Formula	Space group	Method	Position of the strongest infrared absorption band [cm^-1]	Intensity of the strongest IR band [km/mol]	Total IR intensity [km/mol]	Highest polar longitudinal optical phonon frequency [cm^-1]
Ga1 O4 V1	I-4, no. 82	DFT (r2SCAN)	852	3410	5946	1010
Cu1 Dy1 O8 W2	P-1, no. 2	DFT (r2SCAN)	792	2824	11089	916
Ag2 Ba1 F8 Ti1	P2/m, no. 10	DFT (r2SCAN)	554	1034	4074	644
F3 In1 Sn1	Cm, no. 8	r2SCAN+rVV10 and r2SCAN	119	474	2108	479
Ca2MoO4	Pbca	r2SCAN+U and HSE06	512	1114	7286	720
Na2Pd3O4	Immm	DFT (r2SCAN)	541	1403	3144	607
O12 Re2 Tm5	C2/m, no. 12	PBEsol+U	334	2558	15668	849
Ag1 F5 Fe1	C2/c, no. 15	r2SCAN+U and HSE06	533	1016	2834	667
BaSi6N8	Imm2	DFT (r2SCAN)	852	4870	18511	1191
ZnC8O4F4·4H2O	P-1, no. 2	r2SCAN+rVV10 and r2SCAN	3050	4693	20677	3758
In2 O7 V2	Cm, no. 8	r2SCAN+U and HSE06	355	3808	19301	843
F6 Ir1 Pd1	R-3, no. 148	r2SCAN and HSE06	548	1153	2127	640
Bi1 Cd1 I1 Se2	C2/m, no. 12	r2SCAN+rVV10 and r2SCAN	81	574	1281	198
HgBeTe2	Cm	r2SCAN+rVV10 and r2SCAN	389	258	1144	461
Ga2 Se1 Te2	Cc, no. 9	r2SCAN+rVV10 and r2SCAN	262	135	858	280
O19 Sc2 Zr8	P-4m2, no. 115	DFT (r2SCAN)	301	8154	36430	738
Ba5 S1 Se4	Immm, no. 71	r2SCAN+rVV10 and r2SCAN	116	590	2261	218
Cr3 O24 P6 Ti4	P-1, no. 2	r2SCAN+U and HSE06	920	4871	35579	1262
ZnC4O4·2H2O	C2/c	DFT (r2SCAN)	3528	2409	11729	3564
C1 Ce1 F1 O3	P-62c, no. 190	r2SCAN+U and HSE06	1421	2045	4891	1572
Cu2TiF8	C2/m	r2SCAN and HSE06	524	1415	4542	722
CuGaGeS4	I-4	DFT (r2SCAN)	342	724	1822	407
Br1 Ca5 O12 P3	P6_3/m, no. 176	DFT (r2SCAN)	1016	4294	13213	1122
antifluorite Ca2Si	-	DFT (r2SCAN)	227	1789	1789	292